Computed values

According to r²SCAN with half a core hole, an O atom (neighbours Ga at 1.84 Å (which has 4 O), Zn at 1.94 Å (4 O), In at 2.14 Å (5 O)) in low-density a-InGaZnO₄ (ρ = 4.75 g/cm³) (defect-free, quenched sample 1, 1 eV broadening, energy scale calibrated to ZnO's measured peak) (remark: such values missed their lab check; a learned potential made the glass) has an O K-edge absorption threshold (taken at a cross-section of 0.25 Mb) of 531.63 eV, a spectral centroid Ec of the oxygen K-edge absorption in the range 528 to 548 eV of 538.88 eV, a X-ray absorption peak energy Ep (O K edge, 1st of 5 peaks) of 533.8 eV, an O K-edge absorption peak energy (2nd of 5 peaks) of 536.0 eV, an O K-edge XAS peak energy E_peak (3rd of 5) of 538.5 eV and a X-ray absorption peak energy Ep (O K edge, 4th of 5 peaks) of 543.3 eV.